We ran transition-state theory on optB88-vdW//r2SCAN+rVV10 on butylphosphonic acid adsorbed on amorphous MoO<sub>3</sub>, OH coverage 4.1 nm⁻² (native MoOx model) (lateral cell area 1.46 nm², under 10 Pa of gas) (remark: not checked against measurements; one patch of a glass that a learned potential made) and found that its log₁₀ of the equilibrium fractional surface coverage of the undissociated molecule at 250 °C, reactions excluded is 0.0.
When the S<sub>C</sub> defect in cubic diamond (carbon) (charge state 0, 1×10²⁰ defects per cm³) is calculated with HSE06 (partly with r2SCAN force constants) + T-matrix and Boltzmann transport (remark: the same calculation in r2SCAN missed its lab check; from a small supercell, whose images affect the defect strongly; the force constants are rough), the κ<sub>L</sub> (300 K, defect mass perturbation only) is 1070 W/mK and the κ<sub>lat</sub> at 300 K with the defect modeled as a pure force-constant perturbation is 581 W/mK.
We ran ωB97M-V//ωB97X-D3(BJ) on gaseous LaEtCl2 (name: dichloro(ethyl)lanthanum) (remark: not checked against measurements) and found that its first vertical ionization energy is 8.63 eV, its first adiabatic ionization energy is 7.61 eV, its electron affinity at the fixed neutral geometry is 0.69 eV, its electron affinity (adiabatic) is 0.88 eV and its negative-ion vertical detachment energy is 1.08 eV.
When an O atom (bonded to 2 In and 1 Zn; 3.65 Å from the defect) at an O vacancy (charge +2; the missing O was bonded to 1 In, 1 Ga and 1 Zn; nearest metals Zn at 2.3 Å, Ga at 2.7 Å, In at 3.0 Å, In at 3.1 Å and Ga at 3.4 Å) in amorphous indium gallium zinc oxide with an atomic ratio of In:Ga:Zn = 2:1:2 is calculated with LAK on r2SCAN geometries (remark: such values missed their lab check; a learned potential made the glass), the ¹⁷O NMR quadrupolar coupling parameter C_Q is 3.76 MHz.
We ran r2SCAN+rVV10 on CF<sub>2</sub>-adsorbed hydroxylated m-HfO<sub>2</sub> (001) surface, 7.6 bridging OH groups/nm² (non-dissociative adsorption, θ = 0.95 nm⁻²) (remark: at best metastable, as a reacted form is lower in r2SCAN+rVV10) and found that its substrate deformation energy E<sub>def</sub>,sub is 1.04 eV, its E<sub>def</sub>(adsorbate) is 0.28 eV, its interaction energy between the deformed adsorbate and the deformed surface is -2.85 eV, its nonlocal dispersion contribution to the adsorption energy is -0.22 eV, its zero-point energy change upon adsorption (ΔZPE) is 0.10 eV and its ω<sub>max</sub> of the adsorbate (harmonic) is 1081 cm⁻¹.
We ran binary-encounter-Bethe (BEB) theory on Hartree-Fock orbitals with an ωB97M-V threshold on gaseous HfO (name: hafnium monoxide) (remark: not checked against measurements; Hartree-Fock's electronic state may differ from DFT's) and found that its 70 eV total electron ionisation (EI) cross-section is 6.48 Å², its 100 eV total electron ionisation (EI) cross-section is 6.15 Å², its 200 eV total electron ionisation (EI) cross-section is 4.83 Å², its 500 eV total electron ionisation (EI) cross-section is 2.85 Å² and its 1000 eV total electron ionisation (EI) cross-section is 1.73 Å².
When the O<sub>i</sub> defect in α-quartz silica in P3<sub>2</sub>21 (charge -2, atom: O with 2 Si at 1.67 to 1.75 Å, part of the defect) is calculated with r2SCAN, the ground-state Bader charge of O is -1.60 e and the change in O Bader charge relative to the perfect crystal is 0.02 e.
When aqueous Si–N bond cleavage by HF and H<sub>3</sub>O⁺ at a Si(OH)-NH corner site of the Si<sub>4</sub>(NH)<sub>6</sub> cage model of silicon nitride (other corners H-terminated) (extra explicit H2O: 3, etchant: 1 mol/L, preassociated, mechanism: associative, path: alternative to lowest found) is calculated with LC-ωPBE-D3(BJ)/SMD//B3LYP-D4 (remark: this method missed its lab check; ωB97M-V's Si-N barriers are far below those from measured etch rates), the largest free energy barrier at 25 °C measured from the reactants or any preceding minimum is 17.0 kJ mol⁻¹.
When the reaction OctSH → C8H17S* + H* (by S-H scission; OctSH = 1-octanethiol) on a-Al<sub>2</sub>O<sub>3</sub> (7.2 OH/nm²) (surface cell area 2.22 nm²) is calculated with ωB97M-V//r2SCAN+rVV10 (remark: r2SCAN+rVV10 missed its lab check on barriers; one patch of a glass that a learned potential made; the slab has a lower form), the E<sub>a</sub> from the adsorbed state is 0.84 eV and the apparent activation energy relative to the separated reactants is -0.54 eV.
We ran r2SCAN on r2SCAN+rVV10 geometries on intact adsorbed Hf(NMe2)4 on bare β-Si3N4(0001) (coverage 0.67 per nm²) (remark: the surface is metastable, as it has a lower form; partly dissociated, with a bond stretched by over 18%) and found that its ΔVL on adsorption with respect to the adsorbate-free substrate is -1.33 eV.
We ran r2SCAN on an O atom (bonded to 2 In, 1 Ga and 1 Zn; 2.50 Å from the defect) at an O vacancy holding one H (charge -1; as H on metal; the missing O was bonded to 2 In and 2 Zn; nearest metals Zn at 2.0 Å, In at 2.3 Å, In at 2.4 Å, Ga at 2.5 Å and Zn at 2.6 Å) in amorphous indium gallium zinc oxide with an atomic ratio of In:Ga:Zn = 3:1:1 (remark: not checked against measurements; a learned potential made the glass; it may ionize in a larger cell; metals trap two of the electrons, and in HSE06 such forms are almost never as stable as charge +1; without the cell's charged background, about 0.2 eV higher per unit of positive charge; with the core hole its sign may differ) and found that its O 1s binding energy shift in the initial-state approximation, relative to the O mean in the pristine film is 0.39 eV and its initial-state O 1s core-level binding energy shift relative to the same atom in the defect-free structure is 0.26 eV.
We ran PBEsol on a single Ir adatom on TiN(111) with 1 ML of O occupying the sites of the next N layer (before reaction with the surface) (remark: the same calculation in r2SCAN+rVV10 missed its lab check; rests on an intact structure that is metastable against reacting with the surface; an idealized termination) and found that its atomic binding energy to the surface, referenced to the atom in vacuum (positive if bound) is 2.25 eV.
We ran r2SCAN+rVV10//rev-vdW-DF2 on Si<sub>2</sub>Cl<sub>6</sub>* → 2 SiCl<sub>3</sub>* on Si-terminated NbSi<sub>2</sub>(10-12) (remark: the same calculation in rev-vdW-DF2 missed its lab check; the path may rise further; only an estimate, as no saddle converged) and found that its activation energy (E<sub>a</sub>) relative to the adsorbed reactant state is 0.32 eV and its E<sub>TS</sub> relative to the gas-phase reactant is -0.22 eV.
When the reaction CH2NC* → CHNC* + H* on Co(0001) is calculated with rev-vdW-DF2, the d<sub>TS</sub>(C-H), breaking bond is 1.62 angstrom, the abs(ν<sub>imag</sub>) at the TS, rigid slab is 821 cm⁻¹, the Q<sub>ads</sub>^TS (Bader, net) is -0.90 e and the ZPE correction to E<sub>a</sub>,fwd is -0.18 eV.
We ran ωB97M-V/SMD//B3LYP-D4 on Si-Si scission by F⁻(aq) (Si model cluster: SiH(OH)<sub>2</sub>-SiH<sub>3</sub>) (associative attack at 1 molar etchant, with 3 more water molecules included explicitly) (remark: this method missed its lab check) and found that its largest free energy barrier at 25 °C measured from the reactants or any preceding minimum is 41.2 kJ mol⁻¹, its lg(k/s⁻¹) per bond from Eyring theory at 25 °C and c(etchant) = 1 mol/L is 5.6 and its log_10 of the per-bond second-order Eyring rate constant (M⁻¹ s⁻¹) at 25 °C in the dilute limit is 5.6.
We ran HSE06 + transition-state theory with a kT/h prefactor on an O vacancy near the interface of Al2O3 on Al0.25Ga0.75N(0001) (0.8 Å into the amorphous Al2O3 from interface 1, the Ga face, (0001), of Al0.25Ga0.75N against Al2O3, total charge +1, reaction: H in the O vacancy → the vacancy + H on a nearby anion) (remark: one path at one site in one model; not checked against measurements) and found that its base-10 logarithm of the zero-point-corrected forward rate in s⁻¹ at 125 °C is -11.7, its base-10 logarithm of the zero-point-corrected forward rate in s⁻¹ at 400 °C is -1.4, its log10 of the ZPE-corrected reverse rate constant in s⁻¹ at 125 °C is 6.2 and its log10 of the ZPE-corrected reverse rate constant in s⁻¹ at 400 °C is 9.2.